DFT results

At the r2SCAN level, Zr₆IrSe₂ in P6̄2m shows a DOS at the Fermi level (SOC included) of 0.51 per eV per atom.